optB88-vdW predicts that a 2D form of S3SeSnTi (remark: doubtful) has a workfunction of 6.6 eV. DFT (r2SCAN) predicts that the (001) surface plane of orthorhombic GeIn4S3 in Pmmn, #59 (8.5 Å film) has a workfunction of 4.4 eV. hybrid DFT (HSE06) predicts that the (001) surface plane of monoclinic SrN (strontium mononitride) in C2/m, #12 (13.3 Å film) has a workfunction of 1.6 eV. hybrid DFT (HSE06) gives the (001) surface plane of tetragonal ZrVGe (zirconium vanadium germanide) in I4/mmm, #139 (21.6 Å film) a workfunction of 2.9 eV. vdW-DF3-opt2 predicts that the (110) surface plane of cubic MgRhCoSi (magnesium rhodium cobalt silicide) in F-43m, #216 (8.2 Å film) has a workfunction of 4.6 eV. DFT (PBEsol) gives the (101) surface of Ca4PtAu in P4/mmm (8.1 Å film) a workfunction of 2.8 eV. SOGGA gives the (110) surface plane of orthorhombic Hf2ZrTaSi2 (hafnium zirconium tantalum silicide) in Fmm2, #42 (8.9 Å film) a workfunction of 3.7 eV. DFT (PBEsol) gives a (100) thin film of ZrAu2 intermetallic (about 7 Å thick, with Cu for the outermost Au) a workfunction of 3.8 eV. HSE03 predicts that the (100) surface plane of tetragonal SrAgZnSi2 (strontium silver zinc silicide) in I-4m2, #119 (4.3 Å film) has a workfunction of 3.5 eV. DFT (PBEsol) predicts that the (001) surface of Pd2InSb in P21/c (9.2 Å film) has a workfunction of 4.4 eV. DFT (r2SCAN) predicts that the (110) surface plane of cubic LiTaCoGa intermetallic in F-43m, #216 (10.3 Å film) has a workfunction of 3.5 eV. r2SCAN+D3(BJ) gives the (101) surface of YB2C2 in I4/mcm (12.7 Å film) a workfunction of 3.1 eV. DFT (PBEsol) gives the (101) surface of Nb5Se4 in I4/m (12.9 Å film) a workfunction of 3.8 eV. DFT (LDA) gives the (110) surface plane of tetragonal MnCu3Al4 intermetallic in P4/mmm, #123 (10.3 Å film) a workfunction of 4.6 eV. vdW-DF-C09 gives the (0001) surface of Rh4NiSi2 in R-3m (13.1 Å film) a workfunction of 4.3 eV. hybrid DFT (HSE06) predicts that the (010) surface plane of monoclinic Y2IrNi intermetallic in P21/m, #11 (4.1 Å film) has a workfunction of 3.3 eV.